Simulation summary

| Compound | Space group | System | Functional | Remark | ΔEf [eV per atom] | experiment |
|---|---|---|---|---|---|---|
| MgIr4Zn2Ga | P4/mmm | - | DFT (PBEsol) | - | -0.26 | - |
| Ga₃Al₂Bi₃Sb₂ | C2 | - | r²SCAN+SOC | doubtful: it includes the strain energy of another functional's geometry | -0.08 | - |
| Mg₃BN₃ | P4/mmm | starting symmetry: Pmmm | rSCAN | - | -1.05 | - |
| GaAsSSe₃ | P1 | - | PET-OMat-S+D3(BJ) (machine-learned potential) | - | -0.22 | - |
| ordered GaAs₀.₄Sb₀.₆ | Imm2 | - | PET-OMAD-S (machine-learned potential) | - | -0.18 | - |
| ScZrNi₄Al₂ | P6̄m2 | - | PET-OMat-S (machine-learned potential) | - | -0.62 | - |
| CsMgAuSeS | C2/m | - | DFT-LDA | doubtful: it includes the strain energy of another functional's geometry | -1.03 | - |
| KLiCdS₂ | P3m1 | - | DFT-LDA | - | -1.15 | - |
| Ta₂AsPO₁₀ | P4̄m2 | - | r2SCAN meta-GGA | - | -2.49 | - |
| Al₃P₂N | P4̄m2 | - | r²SCAN+D4 | - | -0.84 | - |
| NaGaSiO₄ | I4̄ | - | MS0 | - | -2.43 | - |
| Ag₂In₂SeS₃ | C2 | - | HSE06 hybrid DFT | - | -0.56 | - |
| YAgSe₂ | P3̄m1 | - | DFT (PBEsol) | - | -1.20 | - |
| SrCu2S2 | P-3m1 | - | HSE06 hybrid DFT | - | -1.11 | - |
| K₂NaN₉ | C2/m | - | AM05 | - | -0.26 | - |
| TlCuSe | P4/nmm | - | MS2 | doubtful: it includes the strain energy of another functional's geometry | -0.16 | formation enthalpy = -80.5 kJ/mol (298 K, EMF) |
| TaW₄Ru | Cmm2 | - | MACE-MPA-0 (machine-learned potential) | - | 0.01 | - |
| In₂Ga₂NP₂As | Pmm2 | - | DFT-LDA | - | -0.20 | - |
| GeSn2S5Se | P3m1 | - | rVV10 | - | -0.38 | - |
| Ga2SeSTe | Cc | - | WC | doubtful: it includes the strain energy of another functional's geometry | -0.52 | - |
| GaAl₄AsSb₄ | R3m | - | vdW-DF3-opt1 | doubtful: it includes the strain energy of another functional's geometry | -0.20 | - |
| Zr₂NiIn | P4/mmm | - | HSE06 hybrid DFT | - | -0.31 | - |
| Mg₂Cd₄S₃Se₃ | P2/m | - | r2SCAN meta-GGA | - | -0.96 | - |
| delafossite AgInO₂ | - | - | DFT-LDA | doubtful: it includes the strain energy of another functional's geometry | -1.30 | - |